interstitial H in amorphous InGaZnO4 of low density (5.24 g/cm³)
functional: DFT (r2SCAN)
remark: a learned potential made the glass; not checked against measurements
standard deviation over sites of the lowest single-hop barrier (charge +1, the proton moves to another O): 0.31 eV

α-cristobalite SiO2(101) with 4.9 Cl per nm², reaction Ru(tmm)(CO)3 → Ru(tmm)(CO)2* + CO (Ru(tmm)(CO)3 = tricarbonyl(trimethylenemethane)ruthenium), 1.63 nm² cell
functional: optB88-vdW//r²SCAN+rVV10
remark: not checked against measurements
reaction energy (from the separated reactants to the adsorbed products): 0.94 eV
reaction energy (from the separated reactants to the separated products): 1.15 eV
desorption energy of the gaseous product: 0.21 eV